Au2MgSiSe4 (I-42m, No. 121) by vdW-DF-cx -> lowest Γ-point phonon frequency excluding acoustic modes (imaginary reported as negative) -31.13 cm⁻¹
Ag4NaBr5 (I4/mmm, No. 139), biaxially strained by -0.8% in the (001) plane by DFT (PBEsol) -> lowest Γ-point phonon frequency excluding acoustic modes (imaginary reported as negative) 19.35 cm⁻¹